Calculated properties

We ran r2SCAN on r2SCAN+rVV10 geometries on an O atom (in Cl2HfO; bonded to Hf; accepting an H bond from O) of the adsorbed product of the step O-HfCl3* + O → O-HfOCl2* + Cl (earlier: HfCl4 binds at O-H and loses Cl as HCl) on (101)-oriented α-cristobalite SiO<sub>2</sub> with a single-silanol surface concentration of 4.9 × 10¹⁴ cm⁻² (surface coverage 0.61 nm⁻²) (remark: the product may have lower forms) and found that its Bader charge on O in the ground state is -0.74 e and its ground-state μ<sub>spin</sub>(O) is 0.69 μ_B.